Calculations on VPt3BSi3 (space group P63/m) with PBE yield an a-axis lattice constant of 8.049 angstrom and a cell parameter along the c axis of 4.011 angstrom.
Calculations on Mn2ZnTe3 (space group P-3m1) (uniaxial strain ∥ [0001]: -1%) with PBEsol yield an a-axis lattice constant of 3.919 angstrom, a cell parameter along the c axis of 9.841 angstrom, a theoretical density of 7.080 g/cc, a mean distance to the closest neighbouring atom of 2.780 angstrom, a smallest first-neighbour distance of manganese of 2.764 angstrom and a distance from manganese to the furthest atom in its first coordination sphere of 2.767 angstrom.